DFT results

| Formula | Symmetry | System | Theory | Remark | Result |
|---|---|---|---|---|---|
| InGaAlTe4 | I-4, No. 82 | - | r²SCAN | doubtful: it relaxed to a cell whose proportions differ from the given one's by over 8% | density of states within about 0.4 eV of the Fermi energy 0.270 states/eV per atom; alloy formation enthalpy from the I-42m parent compounds In2AlTe4 and Ga2AlTe4 -8.791 meV per atom |
| Co5Pd | P4/mmm, No. 123 | - | SevenNet-l3i5 (machine-learned potential) | - | wavenumber of the lowest-lying optical phonon at the Brillouin zone centre (negative if imaginary) 92.09 1/cm |
| Sr2SnO4 | P4_2/ncm, No. 138 | Au-for-Sn substitution, 1 out of 4 | AM05 | doubtful: it includes the strain energy of another functional's geometry | substitutional energy 5.85 eV |
| Be12Pd | I4/mmm, No. 139 | - | HISS | - | density of states within about 0.4 eV of the Fermi energy 0.116 states/eV per atom |
| Rh2AgGa2 | P4/mbm | - | r2SCAN+D3(BJ)-ATM | - | density of states within about 0.2 eV of the Fermi energy 0.339 states/eV per atom |
| ScHf2Si2 | P4/mbm, No. 127 | As-for-Si substitution, 1 out of 12 | r²SCAN | - | unit-cell parameter a 7.027 Å; cell parameter along the c axis 3.700 Å; average distance from the impurity site to the 9 nearest atoms 2.773 Å; lattice volume change on a per-atom basis 0.233 % |
| MnGaAl2(100) | I4/mmm, No. 139 | d_slab = 7.5 Å | r²SCAN | - | surface energy σ 1.35 J/m2 |
| TiCl2 | C2/m, No. 12 | 2D sheet, 1-layer | r2SCAN+D3(BJ) | - | VBM depth below vacuum 4.82 eV |